tetragonal YSc12In3 (P4/mmm) was studied in r2SCAN meta-GGA, where its D(EF) equals 0.75 per eV per atom.